With r²SCAN, we obtain for Be₂Sc₂Al₄O₁₁ [No. 15] a volume of 9 Å³/atom.
With r²SCAN, we obtain for SrYNiGa3 [I-4m2] a bulk modulus of 51 GPa.
With the study of a defect (r²SCAN, against HSE06's band edges), we obtain for the point defect Al_{Ti} in TiTa₂ON₄ [No. 63] a defect's formation energy in mid-gap, under the growth that favours it of 1.17 eV.
With r²SCAN, we obtain for Al₄TaN₅(112̄0) [No. 156] a surface energy of 2.1 J/m2.
Calculations on the (110) surface of Ta2VB4 [Immm] with r²SCAN yield a work function of 4.4 eV.
With r²SCAN, we obtain for BiCdSbO₆ [No. 149] a volume of 13 Å³/atom.
Calculations on a neutral Dy vacancy in Dy2Ru2GaSi3 [P21/m] (Dy-rich) with r²SCAN yield a formation energy of 4.5 eV.
With r²SCAN, we obtain for NaMgHf₂B₆ [No. 164] a volume of 12 Å³/atom.